Calculated properties

Au2InSn (space group P-3m1), 2 + 2 superlattice / DFT (PBEsol) (remark: doubtful: differences from other cells or methods may come from unequal k-meshes, smearings or other settings) / incompressibility 91 GPa
orthorhombic CsRbCu2SSe (space group Amm2), 1/1 SL / PET-MAD-S 1.6 (machine-learned potential) / incompressibility 17 GPa
cubic TiRhNi4 (space group F-43m) / DFT (PBEsol) / incompressibility 232 GPa
cubic Laves phase TiCr2 / PET-OMat-S (machine-learned potential) / incompressibility 193 GPa; vs experiment: TiCr2 (C14, P63/mmc): bulk modulus 159 GPa
w-AlN / PET-MAD-S 1.6 (machine-learned potential) / incompressibility 193 GPa; vs experiment: bulk modulus 220 GPa (wurtzite)
tetragonal Sr2AlInBi4 (space group P4/mmm), 1/1 SL / DFT (PBEsol) / incompressibility 43 GPa
TiIrRh (space group P2/c), 2 + 2 superlattice / DFT (PBEsol) / incompressibility 264 GPa
orthorhombic Fe2Ni5Pd5 (space group Pmmm), 1/1 SL / EAM (force field) / incompressibility 156 GPa
orthorhombic Sc3TiNiPt (space group Pmma), 2/2 SL / MACE-MPA-0 (machine-learned potential) / incompressibility 97 GPa
tetragonal Ta2WFe (space group P4/mmm) / DFT (PBEsol) / incompressibility 247 GPa
tetragonal FeCo4Pd3 (space group I4/mmm) / MACE-MPA-0 (machine-learned potential) / incompressibility 181 GPa
tetragonal RbKBa2P2 (space group P-4m2), 1/1 SL / DFT (PBEsol) / incompressibility 26 GPa